{"compound": "Au3Mn", "space_group": "P63/mmc, No. 194", "method": "HSE06", "remark": "not the ground state; doubtful: it includes the strain energy of another functional's geometry", "formation energy [eV per atom]": -0.2}
{"compound": "CoTiSi", "space_group": "P-62m, No. 189", "method": "SevenNet-0 (machine-learned potential)", "formation energy [eV per atom]": -0.8}
{"compound": "Pb2Cd2PAs3", "space_group": "C2, No. 5", "method": "WC", "formation energy [eV per atom]": 0.1}
{"compound": "Ru3WSiGe", "space_group": "I4/mmm, No. 139", "method": "PBEsol", "formation energy [eV per atom]": -0.3}
{"compound": "ZnMoZrHf", "space_group": "P4mm, No. 99", "method": "MACE-MPA-0 (machine-learned potential)", "formation energy [eV per atom]": -0.2}
{"compound": "Ag3Te", "space_group": "P63/mmc, No. 194", "method": "r2SCAN+SOC", "remark": "doubtful: it includes the strain energy of another functional's geometry", "formation energy [eV per atom]": 0.0}
{"compound": "Al6Rh3W2Nb", "space_group": "Cmmm, No. 65", "method": "PBEsol", "formation energy [eV per atom]": -0.5}
{"compound": "Al5P2Sb3", "space_group": "I-4m2, No. 119", "method": "r2SCAN+rVV10+SOC", "remark": "doubtful: it includes the strain energy of another functional's geometry", "formation energy [eV per atom]": -0.4}